Simulation summary

A sheet of GeBi2Se4 (space group R-3m) (2 layers) was studied in DFT (LDA), where its ionization potential equals 5.47 eV.
the Pt$_2$NiZn(100) surface (space group I4/mmm, No. 139) (3.9-Å-thick slab) was studied in DFT-HSE06 (remark: doubtful), where its work function equals 4.95 eV.